Crystal & Case & Functional & Remark & Result \\
\hline
reaction MoO(Cp)* → MoO* + (Cp)* on Mo(110) & - & harmonic transition-state theory on rev-vdW-DF2 & this method missed its lab check on barriers & log10 of the forward rate constant in s⁻¹ at 200 °C 4.1; log10 of the forward rate constant in s⁻¹ at 300 °C 5.7; log10 of the forward rate constant in s⁻¹ at 400 °C 6.8; log10 of the reverse reaction rate per site in s⁻¹ at unit coverages and 300 °C 8.4 \\
loss of one H atom from adsorbed CH2CHCHO to the Ru(0001) surface, leaving CH2CHCO* and H* & - & harmonic transition-state theory on rev-vdW-DF2 & this method missed its lab check on barriers & log10 of the forward rate constant in s⁻¹ at 200 °C 11.8; log10 of the forward rate constant in s⁻¹ at 300 °C 11.9; log10 of the forward rate constant in s⁻¹ at 400 °C 12.1; log10 of the reverse reaction rate per site in s⁻¹ at unit coverages and 300 °C 8.2; reactive sticking coefficient at 300 °C (log10) 0.0 \\
cyclo[C(CH2CH3)(SiH)CHCHCHCH](a) → cyclo[C(CH2CH3)(Si)CHCHCHCH](a) + H(a) step on a NiSi2(111) slab with Si termination & - & harmonic transition-state theory on r²SCAN+rVV10//rev-vdW-DF2 & the same calculation in rev-vdW-DF2 missed its lab check on barriers & log10 of the forward rate constant in s⁻¹ at 200 °C 3.9; log10 of the forward rate constant in s⁻¹ at 300 °C 5.7; log10 of the forward rate constant in s⁻¹ at 400 °C 7.0; log10 of the reverse reaction rate per site in s⁻¹ at unit coverages and 300 °C 6.5 \\
reaction Sc(cyclo[C(CH2)CHCHCHCH])(MeCp)* → Sc(MeCp)* + cyclo[C(CH2)CHCHCHCH]* on Al/Sc-terminated Al3Sc(111) & - & harmonic transition-state theory on optB88-vdW//rev-vdW-DF2 & the same calculation in rev-vdW-DF2 missed its lab check on barriers; DFT didn't follow the whole path & log10 of the forward rate constant in s⁻¹ at 200 °C 5.4; log10 of the forward rate constant in s⁻¹ at 300 °C 6.7; log10 of the forward rate constant in s⁻¹ at 400 °C 7.6; log10 of the reverse reaction rate per site in s⁻¹ at unit coverages and 300 °C 5.8 \\
bond scission in CNH2* to give NH2* and C* on the C49-TiSi2(021) slab terminated by Si atoms (bulk cell with a < c < b) & - & harmonic transition-state theory on RPBE//rev-vdW-DF2 & - & log10 of the forward rate constant in s⁻¹ at 200 °C 8.7; log10 of the forward rate constant in s⁻¹ at 300 °C 9.5; log10 of the forward rate constant in s⁻¹ at 400 °C 10.1; log10 of the reverse reaction rate per site in s⁻¹ at unit coverages and 300 °C -3.4 \\
the reaction CH3N* → CH2N* + H* on Si-terminated tetragonal MoSi2(112) & - & harmonic transition-state theory on optB88-vdW//rev-vdW-DF2 & the same calculation in rev-vdW-DF2 missed its lab check on barriers; the surface itself rearranges; the barrier may be too low, as DFT didn't follow the whole path & log10 of the forward rate constant in s⁻¹ at 200 °C -0.6; log10 of the forward rate constant in s⁻¹ at 300 °C 1.8; log10 of the forward rate constant in s⁻¹ at 400 °C 3.4; log10 of the reverse reaction rate per site in s⁻¹ at unit coverages and 300 °C 3.2 \\
SiH2CH3* dissociation to CH3* + SiH2* on NbSi2(10-12)-Si & - & harmonic transition-state theory on optB88-vdW//rev-vdW-DF2 & the same calculation in rev-vdW-DF2 missed its lab check on barriers & log10 of the forward rate constant in s⁻¹ at 200 °C 0.8; log10 of the forward rate constant in s⁻¹ at 300 °C 2.9; log10 of the forward rate constant in s⁻¹ at 400 °C 4.4; log10 of the reverse reaction rate per site in s⁻¹ at unit coverages and 300 °C 2.3 \\
Al(CH3)2F* dissociation to Al(CH3)F* + CH3* on Al3Ta(110)-Al & - & harmonic transition-state theory on RPBE//rev-vdW-DF2 & the saddle has no imaginary mode on a rigid slab & log10 of the forward rate constant in s⁻¹ at 200 °C 8.8; log10 of the forward rate constant in s⁻¹ at 300 °C 9.6; log10 of the forward rate constant in s⁻¹ at 400 °C 10.1; log10 of the reverse reaction rate per site in s⁻¹ at unit coverages and 300 °C 8.9; reactive sticking coefficient at 300 °C (log10) -2.6 \\
the reaction Ir(CH3C(O)CC(CH3)O)(acac)* → Ir(acac)* + CH3C(O)CC(CH3)O* on Ir(211) & acac: acetylacetonate & harmonic transition-state theory on RPBE//rev-vdW-DF2 & - & log10 of the forward rate constant in s⁻¹ at 200 °C 0.7; log10 of the forward rate constant in s⁻¹ at 300 °C 2.7; log10 of the forward rate constant in s⁻¹ at 400 °C 4.0; log10 of the reverse reaction rate per site in s⁻¹ at unit coverages and 300 °C -1.6 \\
CH3CH2CH3(ads) → CH3CH2CH2(ads) + H(ads) on TiSi(210) (Si termination, b < c < a setting) & - & harmonic transition-state theory on optB88-vdW//rev-vdW-DF2 & the same calculation in rev-vdW-DF2 missed its lab check on barriers & log10 of the forward rate constant in s⁻¹ at 200 °C 1.2; log10 of the forward rate constant in s⁻¹ at 300 °C 3.0; log10 of the forward rate constant in s⁻¹ at 400 °C 4.3; log10 of the reverse reaction rate per site in s⁻¹ at unit coverages and 300 °C 8.0; reactive sticking coefficient at 300 °C (log10) -8.5 \\
the reaction Mo(PF3)* → Mo* + PF3* on Si-terminated Mo3Si(110) & - & harmonic transition-state theory on rev-vdW-DF2 & this method missed its lab check on barriers; no saddle was found on the path & log10 of the forward rate constant in s⁻¹ at 200 °C 2.4; log10 of the forward rate constant in s⁻¹ at 300 °C 4.6; log10 of the forward rate constant in s⁻¹ at 400 °C 6.1; log10 of the reverse reaction rate per site in s⁻¹ at unit coverages and 300 °C 4.4 \\
transfer of one N(CH3)2 ligand from adsorbed Al(N(CH3)2)2F to the Al/Ir-terminated IrAl(110) surface to leave adsorbed Al(N(CH3)2)F & - & harmonic transition-state theory on optB88-vdW//rev-vdW-DF2 & the same calculation in rev-vdW-DF2 missed its lab check on barriers & log10 of the forward rate constant in s⁻¹ at 200 °C 4.3; log10 of the forward rate constant in s⁻¹ at 300 °C 5.9; log10 of the forward rate constant in s⁻¹ at 400 °C 7.0; log10 of the reverse reaction rate per site in s⁻¹ at unit coverages and 300 °C 7.9; reactive sticking coefficient at 300 °C (log10) 0.0 \\
reaction Ti(N(CH3)2)2(NH3)* → Ti(HN(CH3)2)(N(CH3)2)(NH2)* on N/Ti-terminated TiN(100) & - & harmonic transition-state theory on optB88-vdW//rev-vdW-DF2 & the same calculation in rev-vdW-DF2 missed its lab check on barriers & log10 of the forward rate constant in s⁻¹ at 200 °C 4.0; log10 of the forward rate constant in s⁻¹ at 300 °C 5.7; log10 of the forward rate constant in s⁻¹ at 400 °C 6.8; decadic logarithm of the backward rate coefficient in s⁻¹ at 300 °C 5.8 \\
loss of one H atom from adsorbed CH3NC(CH3)N to the surface, forming CH3NC(CH2)N* and H*, on Al-terminated RuAl(100) & - & harmonic transition-state theory on optB88-vdW//rev-vdW-DF2 & the same calculation in rev-vdW-DF2 missed its lab check on barriers; the program warned about an electronic state & log10 of the forward rate constant in s⁻¹ at 200 °C -0.8; log10 of the forward rate constant in s⁻¹ at 300 °C 1.4; log10 of the forward rate constant in s⁻¹ at 400 °C 3.0 \\
the reaction CH3CHCHC(CH3)O* → CH3CCHC(CH3)O* + H* on Al-terminated θ-CuAl2(001) & - & harmonic transition-state theory on optB88-vdW//rev-vdW-DF2 & the same calculation in rev-vdW-DF2 missed its lab check on barriers & log10 of the forward rate constant in s⁻¹ at 200 °C 3.2; log10 of the forward rate constant in s⁻¹ at 300 °C 4.8; log10 of the forward rate constant in s⁻¹ at 400 °C 6.0; log10 of the reverse reaction rate per site in s⁻¹ at unit coverages and 300 °C 5.2; reactive sticking coefficient at 300 °C (log10) 0.0 \\
SiHF2* dissociation to SiF2* + H* on Ni-terminated δ-Ni2Si(100) (cell axes ordered b < a < c) & - & harmonic transition-state theory on rev-vdW-DF2 & this method missed its lab check on barriers & log10 of the forward rate constant in s⁻¹ at 200 °C 10.5; log10 of the forward rate constant in s⁻¹ at 300 °C 11.1; log10 of the forward rate constant in s⁻¹ at 400 °C 11.5 \\
reaction Mo(N(CH3)2)(NH2)* + H* → Mo(NH2)* + HN(CH3)2* on Mo/N-terminated β-Mo2N(001) & - & harmonic transition-state theory on RPBE//rev-vdW-DF2 & the saddle is only one stage's, and another may be higher; DFT didn't follow the whole path & common logarithm of the rate constant of the forward reaction in s⁻¹ per site, at 200 °C and unit coverages -4.6; common logarithm of the rate constant of the forward reaction in s⁻¹ per site, at 300 °C and unit coverages -1.4; common logarithm of the rate constant of the forward reaction in s⁻¹ per site, at 400 °C and unit coverages 0.9; log10 of the reverse reaction rate per site in s⁻¹ at unit coverages and 300 °C 8.2 \\
the reaction Al(N(CH3)2)F* → AlF* + N(CH3)2* on Al/Co-terminated CoAl(110) & - & harmonic transition-state theory on rev-vdW-DF2 & this method missed its lab check on barriers & log10 of the forward rate constant in s⁻¹ at 200 °C 7.0; log10 of the forward rate constant in s⁻¹ at 300 °C 7.9; log10 of the forward rate constant in s⁻¹ at 400 °C 8.6; log10 of the reverse reaction rate per site in s⁻¹ at unit coverages and 300 °C 9.3 \\
dissociation of adsorbed SiCl3 into adsorbed SiCl2 and Cl on the Co/Si-terminated CoSi(100) surface & - & harmonic transition-state theory on RPBE//rev-vdW-DF2 & - & log10 of the forward rate constant in s⁻¹ at 200 °C 10.8; log10 of the forward rate constant in s⁻¹ at 300 °C 11.3; log10 of the forward rate constant in s⁻¹ at 400 °C 11.6; log10 of the reverse reaction rate per site in s⁻¹ at unit coverages and 300 °C 13.1 \\
dissociation of adsorbed NH2 into adsorbed NH and H on the Hf/N-terminated HfN(100) surface & - & harmonic transition-state theory on RPBE//rev-vdW-DF2 & the program warned about an electronic state & log10 of the forward rate constant in s⁻¹ at 200 °C -2.9; log10 of the forward rate constant in s⁻¹ at 300 °C 0.0; log10 of the forward rate constant in s⁻¹ at 400 °C 2.0; log10 of the reverse reaction rate per site in s⁻¹ at unit coverages and 300 °C 0.7 \\
AlH2(N(CH3)3)* → AlH(N(CH3)3)* + H* on Al-terminated Al3Ti(110) & - & harmonic transition-state theory on optB88-vdW//rev-vdW-DF2 & the same calculation in rev-vdW-DF2 missed its lab check on barriers & log10 of the forward rate constant in s⁻¹ at 200 °C 8.8; log10 of the forward rate constant in s⁻¹ at 300 °C 9.6; log10 of the forward rate constant in s⁻¹ at 400 °C 10.2; log10 of the reverse reaction rate per site in s⁻¹ at unit coverages and 300 °C 11.2 \\
loss of one H atom from adsorbed CHNH to the Cu(111) surface, leaving CNH* and H* & - & harmonic transition-state theory on r²SCAN+rVV10//rev-vdW-DF2 & the same calculation in rev-vdW-DF2 missed its lab check on barriers & log10 of the forward rate constant in s⁻¹ at 200 °C 4.8; log10 of the forward rate constant in s⁻¹ at 300 °C 6.4; log10 of the forward rate constant in s⁻¹ at 400 °C 7.5; log10 of the reverse reaction rate per site in s⁻¹ at unit coverages and 300 °C 5.2 \\
reaction SiN(C(CH3)(NCH(CH3)2))(CH(CH3)2)* → iPr-amd* + Si* on Ni/Si-terminated NiSi(111) & iPr-amd: N,N'-diisopropylacetamidinate & harmonic transition-state theory on rev-vdW-DF2 & this method missed its lab check on barriers; the barrier may be too low, as DFT didn't follow the whole path & log10 of the forward rate constant in s⁻¹ at 200 °C 4.0; log10 of the forward rate constant in s⁻¹ at 300 °C 5.5; log10 of the forward rate constant in s⁻¹ at 400 °C 6.6; log10 of the reverse reaction rate per site in s⁻¹ at unit coverages and 300 °C 3.2 \\
ligand loss from Rh(acac)(CH3C(O)CHC(CH2)O)* to give Rh(acac)* and CH3C(O)CHC(CH2)O* on Rh(211) & acac: acetylacetonate & harmonic transition-state theory on r²SCAN+rVV10//rev-vdW-DF2 & the same calculation in rev-vdW-DF2 missed its lab check on barriers; the slab's lower magnetic state isn't used & log10 of the forward rate constant in s⁻¹ at 200 °C 2.5; log10 of the forward rate constant in s⁻¹ at 300 °C 4.1; log10 of the forward rate constant in s⁻¹ at 400 °C 5.3; log10 of the reverse reaction rate per site in s⁻¹ at unit coverages and 300 °C 3.1 \\
reaction CH* → C* + H* on Si-terminated MnP-type RhSi(011) (axes b < a < c) & - & harmonic transition-state theory on r²SCAN+rVV10//rev-vdW-DF2 & the same calculation in rev-vdW-DF2 missed its lab check on barriers & log10 of the forward rate constant in s⁻¹ at 200 °C -2.2; log10 of the forward rate constant in s⁻¹ at 300 °C 0.5; log10 of the forward rate constant in s⁻¹ at 400 °C 2.4; log10 of the reverse reaction rate per site in s⁻¹ at unit coverages and 300 °C 5.8 \\
reaction Ni(CO)4* → Ni(CO)3* + CO* on Al/Ni-terminated NiAl(110) precovered with 6.4 CO per nm² & A = 0.94 nm² & harmonic transition-state theory on r²SCAN+rVV10//rev-vdW-DF2 & the same calculation in rev-vdW-DF2 missed its lab check on clean surfaces' barriers; may be too fast, as any rise to the separated fragments isn't counted & log10 of the forward rate constant in s⁻¹ at 200 °C 9.0; log10 of the forward rate constant in s⁻¹ at 300 °C 9.2; log10 of the forward rate constant in s⁻¹ at 400 °C 9.4 \\
CH3C* → CH3* + C* on Si-terminated PtSi(011) (b < a < c setting) & - & harmonic transition-state theory on RPBE//rev-vdW-DF2 & the surface itself rearranges & log10 of the forward rate constant in s⁻¹ at 200 °C -13.6; log10 of the forward rate constant in s⁻¹ at 300 °C -8.8; log10 of the forward rate constant in s⁻¹ at 400 °C -5.4 \\